Calculated properties

formula & space group & theory & net magnetic moment [μB per atom] \\
\hline
TiHf$_{2}$NbO$_{8}$ & C222 & PBEsol & 0.02 \\